Simulation summary

PBE0-D3(BJ)//ωB97X-D3(BJ) gives the gas-phase reaction VOCl3 + N2H4 → VO(NH2NH)Cl2 + HCl (remark: the same calculation in ωB97M-V missed its lab check on activation energies; the saddle lies below the separated products) an enthalpy barrier at 298 K with respect to the free reactants on the singlet potential energy surface of -26.4 kJ mol⁻¹.
PBE0-D3(BJ)//ωB97X-D3(BJ) gives the gas-phase protolysis RuCp2 + CH3SH → Ru(CH3S)Cp + CpH (remark: the same calculation in ωB97M-V missed its lab check on activation energies; the saddle lies below the separated products; part of the path wasn't followed, so the barrier may be higher) an enthalpy barrier at 298 K with respect to the free reactants on the singlet potential energy surface of 145.8 kJ mol⁻¹.
PBE0-D3(BJ)//ωB97X-D3(BJ) gives the gas-phase abstraction step [Ru(cymene)(chd)] + CH3 → [Ru(cyclo[C(CH(CH3)2)CHCHC(CH2)CHCH])(chd)] + CH4 (chd: 1,3-cyclohexadiene, cymene: p-cymene) (remark: the same calculation in ωB97M-V missed its lab check on activation energies) a Δ‡H at 298 K (doublet PES, referenced to separated reactants) of 28.3 kJ mol⁻¹.
r2SCAN-D4//ωB97X-D3(BJ) gives gas-phase Ta(N(CH3)2)5 + H -> Ta(CH3NCH2)(N(CH3)2)4 + H2 (remark: the same calculation in ωB97M-V missed its lab check on activation energies) a Δ‡H at 298 K (doublet PES, referenced to separated reactants) of -22.4 kJ mol⁻¹.
r2SCAN-D4//ωB97X-D3(BJ) predicts that the gas-phase abstraction reaction of InCl3 with GeH3 to give InCl2 and GeH3Cl (remark: the same calculation in ωB97M-V missed its lab check on activation energies) has a Δ‡H at 298 K (doublet PES, referenced to separated reactants) of -20.3 kJ mol⁻¹.
r2SCAN-D4//ωB97X-D3(BJ) gives the gas-phase reaction Hf(OH)I3 + H2O → Hf(OH)2I2 + HI (remark: the same calculation in ωB97M-V missed its lab check on activation energies) an enthalpy barrier at 298 K with respect to the free reactants on the singlet potential energy surface of 12.2 kJ mol⁻¹.
PBE0-D3(BJ)//ωB97X-D3(BJ) predicts that the gas-phase ligand exchange Pt(CH3)2(1,5-cyclooctadiene) + TiCl4 → Pt(CH3)(1,5-cyclooctadiene)Cl + Ti(CH3)Cl3 (cod: 1,5-cyclooctadiene) (remark: not checked against measurements) has an enthalpy barrier at 298 K with respect to the free reactants on the singlet potential energy surface of 55.2 kJ mol⁻¹.
r2SCAN-D4//ωB97X-D3(BJ) predicts that the gas-phase insertion reaction of SiHCl with WF6 giving W(SiHClF)F5 (remark: the same calculation in ωB97M-V missed its lab check on activation energies) has an enthalpy barrier at 298 K with respect to the free reactants on the singlet potential energy surface of 11.7 kJ mol⁻¹.
r2SCAN-D4//ωB97X-D3(BJ) gives the gas-phase ligand-exchange reaction SiF4 + SiH2Cl2 → SiHF3 + SiHCl2F (remark: not checked against measurements) an enthalpy barrier at 298 K with respect to the free reactants on the singlet potential energy surface of 159.8 kJ mol⁻¹.
r2SCAN-D4//ωB97X-D3(BJ) gives the gas-phase reaction MoCl2F2 + HF → MoClF3 + HCl (remark: the same calculation in ωB97M-V missed its lab check on activation energies) a Δ‡H at 298 K (triplet PES, referenced to separated reactants) of 30.0 kJ mol⁻¹.
PBE0-D3(BJ)//ωB97X-D3(BJ) gives the gas-phase abstraction Cu(P(CH3)3)(acac) + Cl → Cu(P(CH2)(CH3)2)(acac) + HCl (acac: acetylacetonate) (remark: the same calculation in ωB97M-V missed its lab check on activation energies; the saddle lies below the separated products) a Δ‡H at 298 K (doublet PES, referenced to separated reactants) of -68.6 kJ mol⁻¹.
PW6B95-D3(BJ)//ωB97X-D3(BJ) predicts that the gas-phase protolysis CrO2Cl2 + (CH3)3CNH2 → CrO2((CH3)3CNH)Cl + HCl (remark: the same calculation in ωB97M-V missed its lab check on activation energies) has an enthalpy barrier at 298 K with respect to the free reactants on the singlet potential energy surface of 39.3 kJ mol⁻¹.
r2SCAN-D4//ωB97X-D3(BJ) (ωB97X-V for some structures) gives the gas-phase oxidative addition of SiH2Cl2 to RuCl2(CO)2 to form Ru(SiH2Cl)Cl3(CO)2 (remark: the same calculation in ωB97M-V missed its lab check on activation energies; the saddle lies below the product; a lower saddle may exist) a Δ‡H at 298 K (triplet PES, referenced to separated reactants) of 144.1 kJ mol⁻¹.
CCSD(T)//ωB97X-D3(BJ) predicts that the gas-phase addition MoO2Br2 + HBr → MoO(OH)Br3 (remark: not checked against measurements; part of the path wasn't followed, so the barrier may be higher; its basis overbinds saddles with such heavy atoms, so the barrier is probably too low) has an enthalpy barrier at 298 K with respect to the free reactants on the singlet potential energy surface of 61.0 kJ mol⁻¹.
PBE0-D3(BJ)//ωB97X-D3(BJ) gives the gas-phase reaction SiH3N(CH3)2 + H2O2 → SiH3OOH + HN(CH3)2 (remark: the same calculation in ωB97M-V missed its lab check on activation energies) an enthalpy barrier at 298 K with respect to the free reactants on the singlet potential energy surface of 36.0 kJ mol⁻¹.
ωB97M-V//ωB97X-D3(BJ) predicts that the gas-phase ligand exchange SiCl(CH3)3 + GeH4 → SiH(CH3)3 + GeH3Cl (remark: not checked against measurements) has an enthalpy barrier at 298 K with respect to the free reactants on the singlet potential energy surface of 208.8 kJ mol⁻¹.
PBE0-D3(BJ)//ωB97X-D3(BJ) predicts that the gas-phase reaction GaH(C2H5)2 + H2 → GaH2(C2H5) + C2H6 (remark: the same calculation in ωB97M-V missed its lab check on activation energies) has an enthalpy barrier at 298 K with respect to the free reactants on the singlet potential energy surface of 109.5 kJ mol⁻¹.
ωB97M-V//ωB97X-D3(BJ) gives the gas-phase protolysis RhCp(CO)2 + CH3C(O)OH → Rh(CH3C(O)O)(CO)2 + CpH (remark: this method missed its lab check on activation energies; part of the path wasn't followed, so the barrier may be higher) an enthalpy barrier at 298 K with respect to the free reactants on the singlet potential energy surface of 94.8 kJ mol⁻¹.
PW6B95-D3(BJ)//ωB97X-D3(BJ) gives the gas-phase ligand-exchange reaction Nb(CH3)3Cl2 + Zn(C2H5)2 → Nb(C2H5)(CH3)2Cl2 + Zn(C2H5)(CH3) (remark: not checked against measurements; a lower saddle may exist) an enthalpy barrier at 298 K with respect to the free reactants on the singlet potential energy surface of 11.3 kJ mol⁻¹.
PW6B95-D3(BJ)//ωB97X-D3(BJ) gives the gas-phase reaction SiHF(CH3)2 + HF → SiHF2CH3 + CH4 (remark: the same calculation in ωB97M-V missed its lab check on activation energies) an enthalpy barrier at 298 K with respect to the free reactants on the singlet potential energy surface of 117.6 kJ mol⁻¹.
ωB97M-V//ωB97X-D3(BJ) gives the gas-phase protolysis Pt(CH2CHCH2)2 + CH3C(O)OH → Pt(CH2CHCH2)(CH3C(O)O) + CH3CHCH2 (remark: this method missed its lab check on activation energies; part of the path wasn't followed, so the barrier may be higher) an enthalpy barrier at 298 K with respect to the free reactants on the singlet potential energy surface of 54.5 kJ mol⁻¹.
r2SCAN-D4//ωB97X-D3(BJ) predicts that the gas-phase reaction Mo(N(CH3)2)4 + Si(NH2)4 → Mo(NHSi(NH2)3)(N(CH3)2)3 + HN(CH3)2 (second reactant: a molecular model of an amino group; surface modeled: silicon nitride) (remark: not checked against measurements; another of the model's groups binds in the highest saddle, which may lie too low) has an enthalpy barrier at 298 K with respect to the free reactants on the singlet potential energy surface of 28.4 kJ mol⁻¹.
PW6B95-D3(BJ)//ωB97X-D3(BJ) gives the gas-phase reaction SiCl2I2 + HI → SiClI3 + HCl (remark: the same calculation in ωB97M-V missed its lab check on activation energies) an enthalpy barrier at 298 K with respect to the free reactants on the singlet potential energy surface of 159.3 kJ mol⁻¹.
CCSD(T)//ωB97X-D3(BJ) predicts that the gas-phase protolysis Al(CH3CH(CH3)O)(CH3)2 + CH3OH → Al(CH3CH(CH3)O)(CH3O)(CH3) + CH4 (remark: the same calculation in ωB97M-V missed its lab check on activation energies) has an enthalpy barrier at 298 K with respect to the free reactants on the singlet potential energy surface of -12.3 kJ mol⁻¹.